DFT results

1. O8 Sr6 Zr1 in Fm-3m, Sr_{i} migration, ion charge: 2, path: the easiest: HSE06 on a learned potential's paths activation barrier for hopping 2.86 eV